With HSE06, we obtain for Li12As2BiP in Imm2 a calculated E_gap of 0.83 eV.
With PBEsol, we obtain for a (001) slab of Pd2Au4In3 in C2/c (t_film = 7.6 Å) a DOS near EF (about ±0.2 eV) of 0.351 states/eV per atom.
With PBEsol, we obtain for a (010) slab of Pd2Ni3GeSi3 in Amm2 (t_film = 16.1 Å) a work function of 4.83 eV.
With HSE06, we obtain for ordered PuAs0.25P0.75 in Pm-3m a DOS near EF (about ±0.4 eV) of 0.390 states/eV per atom, a spin polarization around the Fermi energy of 83.38 % and a max. atomic spin moment ms of 4.762 μB.
Calculations on Ag substituting for Cu in LaCu2Al3 in P6/mmm (1 in 18) with LDA yield a DOS near EF (about ±0.4 eV) of 0.339 states/eV per atom.
Calculations on Ga8Al2AsPSb8 in Cm with WC yield a DOS near EF (about ±0.4 eV) of 0.050 states/eV per atom.
Calculations on a neutral In antisite on the Sb site (next to 4 In) in ordered In0.5Ga0.5P0.5Sb0.5 in Pmm2 (supercell size: 32 atoms, reference: pure elements) with SevenNet-0+D3(BJ) (machine-learned potential) yield a defect formation enthalpy ΔHf of 0.60 eV.
Calculations on a neutral Cu interstitial in HfSn3O8 in P2 (24-atom cell) with HSE06 (remark: doubtful) yield a calculated maximum bandgap in the neighbourhood of the Fermi energy of 1.562 eV.
With HSE06, we obtain for a neutral vacancy on the Cu sublattice (9-fold site) in La3Cu4Zn7 in C2/m (supercell size: 28 atoms, reference: pure elements) (remark: doubtful: it includes the strain energy of another functional's geometry) a defect formation enthalpy ΔHf of 0.68 eV.
With r²SCAN-L, we obtain for PbBiSbO6 in P312 a volume per atom of 15.5 A^3/atom.
Calculations on ordered Hg0.2Zn0.2Cd0.6S0.2Te0.8 in P1 with GAM yield a volume per atom of 34.5 A^3/atom.
With HSE06, we obtain for a neutral vacancy on the Mg sublattice in Mg2Pt5Au in Pbam (supercell size: 32 atoms, reference: pure elements) (remark: doubtful: it includes the strain energy of another functional's geometry) a defect formation enthalpy ΔHf of 3.68 eV.
Calculations on a film, in (010) orientation, of SrTa2O6 (~8 Å thick, indexed on the ordered crystal's axes, outermost Ta replaced by V) with HSE06 yield an electron affinity (EA) of 3.46 eV.
Calculations on CaMg6Y2 in P-31m with HISS yield a DOS near EF (about ±0.4 eV) of 0.643 states/eV per atom.
With HSE06+D3(BJ), we obtain for YSnSe2O in Cmme a DOS near EF (about ±0.4 eV) of 0.130 states/eV per atom.
With MGGAC, we obtain for CrAsTe in P213 a max. atomic spin moment ms of 3.202 μB.
With PBEsol, we obtain for Te substituting for S (site 2 of 3) in Cu2CdSiS4 in Pmn2_1 (1/16 substitution) a substitution energy of 1.33 eV.
With r²SCAN+rVV10, we obtain for a (100) slab of FeCo4 in I4/m (t_film = 9.4 Å) (remark: doubtful: it includes the strain energy of another functional's geometry) a surface formation energy of 3.13 J m⁻².
With r2SCAN, we obtain for SrTi3O7 in P2_1/m a ρ_calc of 4.233 g/cm^3, a mean nearest-neighbor separation of 1.904 Å, an a of 6.644 Å, a b-axis length of 3.810 Å, a lattice parameter c of 10.73 Å and a cell angle beta (conventional cell) of 97.77 degrees.
With r2SCAN, we obtain for a (110) slab of TaIrGe in F-43m (t_film = 12.6 Å) a work function of 4.48 eV.
Calculations on a neutral vacancy on the Se sublattice in Pd7AgSe2 in I4/mmm (30-atom supercell) with PBEsol (remark: doubtful: the average over energy may be far from the value at the Fermi level itself, and can even change the other way) yield a DOS near EF (about ±0.4 eV) of 0.635 states/eV per atom.
With PBEsol, we obtain for a neutral Hf-on-V antisite in Hf5VC2N4 in P3m1 (48-atom cell, from the pure elements) (remark: doubtful: the cells may differ in a second way, such as a distortion that only some of them made, so their differences needn't come from the stated change) a defect formation enthalpy ΔHf of -1.44 eV.
With PBEsol+DMFT, we obtain for a (001) slab of ZrNbSb in I4/mmm (t_film = 7.4 Å) a calculated E_gap of 0.00 eV.
Calculations on Sn5GeN8 in R-3m with r2SCAN yield a harmonic mean of the directional hole effective masses of 0.807 m_e, an isotropic shear modulus μ (Hill approximation) of 111.0 GPa, a polycrystalline Young's modulus (Hill) of 279.2 GPa, a ΔE_mix vs. Fd-3m Ge3N4 and Fd-3m Sn3N4 of 37.98 meV per atom, a VRH Poisson's ratio of 0.258 and an empirically predicted hardness HV of 16.76 GPa.
With GW (G0W0 from PBE), we obtain for the (010) surface of Hg2SeTe in Pmn21 (9.0 Å film) a calculated direct band gap of 1.251 eV.
With rVV10, we obtain for a 2D sheet of TiNiSnS3 in P2_1/m (number of layers: 2) a work function of 4.07 eV.
With PBEsol, we obtain for a (010) slab of Mg2Ir2Al in Immm (t_film = 5.6 Å) (remark: doubtful) a DOS near EF (about ±0.2 eV) of 0.376 states/eV per atom.
Calculations on Cu substituting for Ti in baddeleyite-type TiO2 in P2_1/c (1/8 substitution) with r2SCAN yield a net spin magnetisation per cell of 1 μB and a max. atomic spin moment ms of 0.490 μB.
With r2SCAN, we obtain for Ba substituting for Sr in LiSrBi in Pnma (1/8 substitution) an a of 8.255 Å, a b-axis length of 4.937 Å, a lattice parameter c of 8.688 Å, an average nearest-neighbor distance at the 16-coordinate dopant site of 3.796 Å and a per-atom volume change ΔV/V0 of 1.607 %.
Calculations on a 2D sheet of Mg2SeI2 in R-3m (number of layers: 2) with rMS-RPBEl yield a harmonic mean of the directional hole effective masses of 0.537 m_e.
Calculations on KNaPdSe2 in Cmc21 with PBE0 yield a calculated maximum bandgap in the neighbourhood of the Fermi energy of 2.486 eV and a calculated E_LUMO − E_HOMO of 2.486 eV.
Calculations on a sheet of PdGeSe4 in P2/m (1 layer) with r²SCAN+D3(BJ) yield an ionization potential (IP) of 5.80 eV.